Computed values

- CsBBr₃ in Pnnm: r2SCAN+rVV10 mean atoms-in-molecules (AIM) basin volume for Cs 36.6 Å3, mean atoms-in-molecules (AIM) basin volume for B 5.7 Å3, mean atoms-in-molecules (AIM) basin volume for Br 36.2 Å3
- Hf2C in Fd-3m: r2SCAN mean atoms-in-molecules (AIM) basin volume for Hf 17.5 Å3, mean atoms-in-molecules (AIM) basin volume for C 14.3 Å3
- C11H11FO2 in P21: r2SCAN+rVV10 mean atoms-in-molecules (AIM) basin volume for C 9.1 Å3, mean atoms-in-molecules (AIM) basin volume for H 6.1 Å3, mean atoms-in-molecules (AIM) basin volume for O 14.5 Å3, mean atoms-in-molecules (AIM) basin volume for F 15.7 Å3
- YPtSb in F-43m: r2SCAN mean atoms-in-molecules (AIM) basin volume for Y 15.3 Å3, mean atoms-in-molecules (AIM) basin volume for Pt 27.0 Å3, mean atoms-in-molecules (AIM) basin volume for Sb 29.1 Å3
- Sr₅La₆Nb₄O₂₄ in C2/c: r2SCAN mean atoms-in-molecules (AIM) basin volume for Sr 16.1 Å3, mean atoms-in-molecules (AIM) basin volume for La 18.1 Å3, mean atoms-in-molecules (AIM) basin volume for Nb 8.9 Å3, mean atoms-in-molecules (AIM) basin volume for O 14.0 Å3
- BaRh₆Bi₄ in P-6m2: r2SCAN mean atoms-in-molecules (AIM) basin volume for Ba 24.0 Å3, mean atoms-in-molecules (AIM) basin volume for Rh 19.2 Å3, mean atoms-in-molecules (AIM) basin volume for Bi 21.3 Å3
- CsCrOsO6 in P312: r2SCAN mean atoms-in-molecules (AIM) basin volume for Cs 36.6 Å3, mean atoms-in-molecules (AIM) basin volume for Cr 7.2 Å3, mean atoms-in-molecules (AIM) basin volume for Os 9.4 Å3, mean atoms-in-molecules (AIM) basin volume for O 15.0 Å3
- SbAs₃ in R-3m: r2SCAN+rVV10 mean atoms-in-molecules (AIM) basin volume for Sb 26.3 Å3, mean atoms-in-molecules (AIM) basin volume for As 24.0 Å3
- Ba₃TlBr in P2₁/m: r2SCAN+rVV10 mean atoms-in-molecules (AIM) basin volume for Ba 38.0 Å3, mean atoms-in-molecules (AIM) basin volume for Tl 64.2 Å3, mean atoms-in-molecules (AIM) basin volume for Br 39.3 Å3
- Mg₂PtGa₂ in C2/m: r2SCAN mean atoms-in-molecules (AIM) basin volume for Mg 6.7 Å3, mean atoms-in-molecules (AIM) basin volume for Pt 31.0 Å3, mean atoms-in-molecules (AIM) basin volume for Ga 23.5 Å3
- In₃SbTe₂ in Immm: r2SCAN+rVV10 mean atoms-in-molecules (AIM) basin volume for In 22.6 Å3, mean atoms-in-molecules (AIM) basin volume for Sb 33.4 Å3, mean atoms-in-molecules (AIM) basin volume for Te 35.9 Å3
- Co2RhSn3 in Cmmm: r2SCAN mean atoms-in-molecules (AIM) basin volume for Co 12.9 Å3, mean atoms-in-molecules (AIM) basin volume for Rh 18.4 Å3, mean atoms-in-molecules (AIM) basin volume for Sn 21.3 Å3